* a-InGaZnO4, O atom (bonded to 1 In and 3 Zn; 2.66 Å from the defect) at an O vacancy holding two H (charge +2; as one H on metal and a hydroxyl; the missing O was bonded to 1 Ga and 3 Zn; nearest metals Zn at 1.8 Å, Zn at 1.9 Å, Zn at 2.7 Å, Ga at 3.1 Å and In at 3.4 Å): LAK on r²SCAN geometries (remark: such values missed their lab check; a learned potential made the glass; the sign means little, as η is near 1) quadrupole coupling C_Q of ¹⁷O 1.73 MHz
* cyclo-CH2CH2CH2CH2CH2 adsorption structure on Cu(111): RPBE//rev-vdW-DF2 (remark: the same calculation in rev-vdW-DF2 missed its lab check) adsorption energy (negative if bound) 0.31 eV, formation energy (against CH4(g) and H2(g)) 4.41 eV
* Zr substituting for Ni at the Σ3 (111)[1-10] symmetric tilt grain boundary in CsCl-type NiAl, one solute atom per 0.57 nm²: PBEsol (remark: not checked against measurements) segregation energy from a substitutional site in bulk NiAl (negative if bound) (most stable site) -0.82 eV
* aqueous conversion of [Sc(C4H4O6)(H2O)4]⁺ (pentagonal bipyramidal, singlet, ligand bound by 1 alcohol OH and 2 carboxyl O, protonated at alcohol O and coordinated alcohol O) to [Sc(C4H4O6)(H2O)5]⁺ (square antiprismatic, singlet, ligand bound by 1 alcohol OH and 2 carboxyl O, protonated at alcohol O and coordinated alcohol O), balanced by liquid water; ligand, in any protonation state: L-tartrate: ωB97M-V/SMD//B3LYP-D4 with no outer waters (remark: not checked against measurements) standard Gibbs energy change at 25 °C 13.6 kJ/mol